First-principles data

compound & space group & system & method & remark & result \\
\hline
wurtzite AlN co-doped with Zn (12.5% of cation sites) and Zr (12.5% of cation sites) & - & relaxed lattice parameters and positions (zero stress), one Al$_{36}$Zn$_6$Zr$_6$N$_{48}$ SQS, no configurational averaging & HSE06 & not checked against measurements & cell parameter a 3.202 Å; unit-cell edge c 5.016 Å \\
layered hexagonal (held flat) Al0.67Sc0.33N with La on 12.5% of the cation sites & - & stress-free, one quasi-random Al26Sc16La6N48 cell & PBEsol & not checked against measurements & cell parameter a 3.596 Å; unit-cell edge c 4.349 Å \\
TiO$_2$ in the rutile structure with Al on 2 of the Ti sites and 1 O site left vacant in 8 formula units & - & lowest-energy configuration found, (101) film coherently strained to MoO$_2$, space group P1, ideal rutile axes & PBEsol & not checked against measurements & lattice parameter along the a axis 4.625 Å; b lattice parameter 4.847 Å; cell parameter along the c axis 2.906 Å; V/f.u. 32.49 Å³; maximum deviation from 90° of the angles between lattice vectors 2.6 degrees \\
SrMg & Pm-3m & - & r2SCAN & - & unit-cell edge length a 4.197 Å \\